First-principles data

a-Al2O3/1L-MoS2 heterostructure, Al atom (bonded to 3 O at 1.71 to 1.86 Å and 1 S at 2.23 Å; bonded to the added S; 2.1 Å into the amorphous Al2O3 from the interface) at S on O's site (charge 0; 1.0 Å into the amorphous Al2O3 from the interface) in a stack by HSE06 ΔSCF on HSE06+D3(BJ) geometries (remark: atoms' shifts narrowly missed their lab check; one small model of the interface; the frozen core made Al's shifts 12% off in test molecules) -> Al 2p XPS peak shift toward higher binding energy from the average position inside the amorphous Al2O3 before the defect is introduced -0.92 eV